We ran RPA@r2SCAN on Bi1 O6 Sc1 Zn2 in R3, no. 146 and found that its formation energy is -2.0 eV per atom.